Computed values

We ran LAK + Boltzmann transport with a constant relaxation time on LaIrGe$_{3}$ [No. 107] (geometry optimized at the r²SCAN level) (remark: the same calculation in r2SCAN missed its lab check on Hall coefficients for a constant mean free path) and found that its ordinary weak-field Hall coefficient at 295 K (negative if electron-like) (field along a) is 3.46 ×10⁻¹⁰ m³/C, its ordinary weak-field Hall coefficient at 295 K (negative if electron-like) (field along c) is 3.58 ×10⁻¹⁰ m³/C and its ordinary weak-field Hall coefficient at 295 K (negative if electron-like) (averaged over directions) is 3.50 ×10⁻¹⁰ m³/C.

We ran r2SCAN+rVV10 on the reaction WF6 → WF5* + F* on bare Mo(110) (1.12 nm² cell) (remark: not checked against measurements) and found that its reaction energy (from the separated reactants to the adsorbed products) is -3.06 eV.

When Mo at a (10$\bar{1}$3)[1$\bar{2}$10] STGB in hcp Ru (replacing Ru, 2.25 solute atoms per nm²) is calculated with r2SCAN, the shortest Mo-Ru distance is 2.70 Å, the Bader charge of the Mo solute is 0.85 e and the expansion normal to the boundary, relative to the clean one is 0.02 Å.

We ran r2SCAN on migration of the In$_\text{Al}$–V$_\text{Al}$ pair in AlN (path: the lowest for long-range travel within one plane, charge -3) (remark: a rival form or path lies close; not checked against measurements) and found that its migration barrier at a hydrostatic volume change of -1.5% is 2.361 eV, its migration barrier at a hydrostatic volume change of +1.5% is 2.421 eV, its migration barrier at -2% biaxial strain in the (001) plane is 2.134 eV, its migration barrier at +2% biaxial strain in the (001) plane is 2.647 eV, its migration barrier at -1% strain under uniaxial stress along [100] in the most favourable orientation is 2.233 eV and its migration barrier at +1% strain under uniaxial stress along [100] in the most favourable orientation is 2.375 eV.

We ran ωB97X-D3(BJ) on the TS of the oxidative addition MoCl$_{4}$(g) + NH$_{3}$(g) → MoH(NH$_{2}$)Cl$_{4}$(g) (on the S = 1 surface) and found that its N-H distance (breaking bond) is 3.26 Å, its N-H Mayer bond order (breaking bond) is 0.00, its Mo-N distance (forming bond) is 2.04 Å, its Mo-N Mayer bond order (forming bond) is 0.76, its Mo-H distance (forming bond) is 1.66 Å and its Mo-H Mayer bond order (forming bond) is 0.91.

When an O atom (bonded to 1 Ga and 2 Zn at 1.83 to 2.04 Å) in low-density a-InGaZnO$_{4}$ (ρ = 4.75 g/cm³) (non-defective cell, melt-quench realization 7) is calculated with r2SCAN with semicore states (remark: such values missed their lab check; a learned potential made the glass), the quadrupole coupling C_Q of ¹⁷O is 4.53 MHz.

When the reaction Si-O + HF → Si-F + H-O of one molecule with one Si-O bond in amorphous Si2N2O (at one 1.61 Å bond picked as typical, with the attacked Si bonded to 3 O and 1 N, and the leaving O to 2 Si at an angle of 122° to the bond) is calculated with r2SCAN+rVV10 (remark: this method missed its lab check on reaction energies; a learned potential made the glass; the attacked bond doesn't fully break), the free energy of reaction (each gas at 1 bar, 25 °C) is 1.34 eV, the free energy of reaction (each gas at 1 bar, 400 °C) is 1.92 eV and the free energy of reaction (each gas at 1 bar, 900 °C) is 2.67 eV.

We ran scalar-relativistic Hartree-Fock on a neutral He atom interacting with a neutral Sb atom in vacuum (lowest state found, head-on (180° c.m. scattering), c.m. energies) (remark: not checked against measurements) and found that its distance of closest approach (at 1000 eV) is 0.2857 Å and its distance of closest approach (at 3000 eV) is 0.1624 Å.

When Pd$_{2}$Al [No. 62] (DFT-r2SCAN optimised structure, b$_{0}$ < a$_{0}$ < c$_{0}$) is calculated with HSE06 + Boltzmann transport with a constant mean free path (remark: not checked against measurements), the transverse orbital magnetoresistance Δρ/ρ (averaged over three axes, with field times mean free path at 100 T nm) is 1.7 %, the transverse orbital magnetoresistance Δρ/ρ (averaged over three axes, with field times mean free path at 1000 T nm) is 41 %, the longitudinal orbital magnetoresistance Δρ/ρ (averaged over three axes, with field times mean free path at 100 T nm) is 1.1 % and the longitudinal orbital magnetoresistance Δρ/ρ (averaged over three axes, with field times mean free path at 1000 T nm) is 23 %.

We ran B3LYP-D4/C-PCM on the third transition state in the aqueous cleavage of the Si-H bond of Si(SiH3)F2-H (a cluster model of silicon) by HF2⁻ (3 further explicit waters, etchant at 1 mol/L, associative path; at this point: Si-H breaks and H transfer) and found that its Si-H distance (bond to the leaving group) is 1.681 Å and its magnitude of the imaginary frequency is 901 cm-1.

We ran CCSD(T)//ωB97X-D3(BJ) on gas-phase SeO$_{2}$Br$_{2}$ fragmenting into SeO$_{2}$Br and atomic bromine (remark: not checked against measurements) and found that its bond dissociation energy at 0 K is 1.48 eV.

We ran optB88-vdW//rev-vdW-DF2 on the dissociation of adsorbed Al(CH$_{3}$)Cl into adsorbed AlCl and CH$_{3}$ on the Al-terminated Al$_{3}$Ta(110) surface (remark: this method puts whole depositions too far uphill) and found that its reaction energy (each species adsorbed separately) is 0.66 eV.

When bis(ethylcyclopentadienyl)ruthenium adsorbed on a full inhibitor layer of aniline (bound by aniline → C6H6N* + ½ H2; 5.4 per nm²), less one molecule per cell, on bare copper(111) (surface cell area 1.48 nm²) is calculated with r2SCAN+rVV10 (remark: not checked against measurements), the molecular adsorption energy (negative if bound) is -0.67 eV.

We ran PBEsol on rescaled r2SCAN geometries on Cl trapped at a vacancy of Ti in TiN [Fm-3m] (remark: not checked against measurements; the small cell strains the interstitial, raising its energy) and found that its log10 of the vacancies per host atom needed to trap half of the Cl (100 °C) is -36.2, its log10 of the vacancies per host atom needed to trap half of the Cl (400 °C) is -20.1 and its log10 of the vacancies per host atom needed to trap half of the Cl (800 °C) is -12.5.

When Re at the Si position (Re$_\text{Si}$) in α-quartz SiO$_{2}$ [No. 154] (charge -1, spin 2, about C2 symmetry, nucleus: Si with 4 O at 1.57 to 1.63 Å, 3.31 Å from the atom with the most spin, mean of 2 alike) is calculated with HSE06 (remark: the ground state is unsure; the isotropic part lacks core polarization), the isotropic ²⁹Si hyperfine coupling a is -7.99 MHz and the axial ²⁹Si hyperfine coupling b (A∥ = a + 2b) is -0.67 MHz.

We ran r2SCAN on F at the coincidence interface of Mo(110) with β-Si3N4(0001) (one solute atom per 1.05 nm², matched at 15:2 surface cells, rotated by 19.5°, Si3N4 strained by 3.6% and 1.5%) (remark: not checked against measurements; an idealized interface, with no sites tried inside the Si3N4; a lower, rearranged form isn't counted; the fracture surfaces are metastable) and found that its free-surface segregation energy from a substitutional site in bulk Mo (negative if bound) (solute on the Mo fracture surface) is -5.30 eV.

When Lu-substituted wurtzite AlN (33.3% cation-site substitution) ((0001)-oriented film at 0% biaxial strain, single Al$_{32}$Lu$_{16}$N$_{48}$ special quasirandom structure) is calculated with r2SCAN+rVV10 (remark: not checked against measurements), the lattice constant a is 3.311 Å and the lattice constant c is 5.110 Å.

When the C-F pair (C$_\text{Si}$–F$_\text{i}$) in Si (charge -1, Cs but nearly C2v symmetry, local vibrational mode: the 3rd highest of 3) is calculated with r2SCAN (remark: less sure, as it changed much in a smaller cell), the isotope shift of the harmonic wavenumber (¹³C in place of ¹²C at the defect's C) is -13.0 cm-1.

When dissolved Pd in RuAl [Pm-3m] (rich limits set by the pure elements or spontaneous vacancies, ignoring other compounds) is calculated with r2SCAN (remark: this method missed its lab check), the equilibrium activation energy of diffusion by Ru vacancies, from its most stable site (Ru-rich) is 3.92 eV and the equilibrium activation energy of diffusion by Ru vacancies, from its most stable site (Al-rich) is 2.50 eV.

When interstitial F (F$_\text{i}$) in anatase TiO$_{2}$ [No. 141] is calculated with r2SCAN with HSE06 band edges (remark: a lower state may be missing; the host's gap is unsure; the carriers probably lie mostly on the host's atoms; the guest may have taken a host atom's site), the transition level above valence band (+2/+1) is 0.73 eV, the transition level below conduction band (+2/+1) is 2.90 eV, the transition level above valence band (+1/-1) is 2.19 eV and the transition level below conduction band (+1/-1) is 1.45 eV.

We ran r2SCAN on an O atom (bonded to 1 In, 1 Ga and 2 Zn; 2.82 Å from the defect) at interstitial H (charge -1; as H on metal; nearest metals Zn at 1.7 Å, Ga at 1.8 Å, In at 2.6 Å, Ga at 3.2 Å and Zn at 3.2 Å) in In-Ga-Zn oxide (amorphous, 3:1:2 metal atomic ratio) (remark: not checked against measurements; a learned potential made the glass; usually not the lowest form at this charge; without the cell's charged background, about 0.2 eV higher per unit of positive charge; with the core hole its sign may differ) and found that its initial-state O 1s binding-energy shift (relative to its element's mean in the defect-free film) is -0.10 eV and its initial-state O 1s binding-energy shift (relative to the same atom without the defect) is -0.04 eV.

When an ordered alloy formed by replacing 1 out of every 16 C atoms with N in C [No. 227] (neutral C$_{15}$N supercell, space group R3m, (111)[11$\bar{2}$] shear, all other stress components relaxed) is calculated with r2SCAN (remark: the cell distorts with no load, and only one orientation of that was followed), the strain normal to the plane (at 1.4% shear strain) is 0.0 %, the strain normal to the plane (at 3.5% shear strain) is -0.1 %, the strain normal to the plane (at 5.2% shear strain) is -0.1 %, the strain normal to the plane (at 6.1% shear strain) is 0.0 %, the strain normal to the plane (at 7% shear strain) is 0.0 % and the strain normal to the plane (at 8.8% shear strain) is 0.1 %.

When gaseous SiI2 is calculated with ωB97M-V//PBE0-D3(BJ), the ground-state spin multiplicity is 1.

When an O atom (bonded to 1 Ga and 2 Zn; to 1 Ga and 3 Zn without the defect; 3.47 Å from the defect) at interstitial H (charge -1; as H on metal; nearest metals Zn at 1.6 Å, Zn at 1.7 Å, Zn at 2.7 Å, Zn at 3.0 Å and Zn at 3.0 Å) in In-Ga-Zn oxide (amorphous, 1:3:6 metal atomic ratio) is calculated with r2SCAN (remark: not checked against measurements; a learned potential made the glass; usually not the lowest form at this charge; without the cell's charged background, about 0.2 eV higher per unit of positive charge; with the core hole its sign may differ), the initial-state O 1s binding-energy shift (relative to its element's mean in the defect-free film) is -0.08 eV and the initial-state O 1s binding-energy shift (relative to the same atom without the defect) is -0.32 eV.